DFT results

non-crystalline In-Ga oxide of metal composition In:Ga = 2:1, O atom (bonded to 2 In and 2 Ga; 3.95 Å from the defect) at interstitial H (charge +1; as a hydroxyl; nearest metals Ga at 2.5 Å, In at 2.7 Å, In at 2.8 Å, Ga at 3.1 Å and In at 3.1 Å) / HSE06 on r²SCAN geometries (remark: such values missed their lab check; a learned potential made the glass; includes a lasting rearrangement of the glass) / ¹⁷O C_Q: 1.33 MHz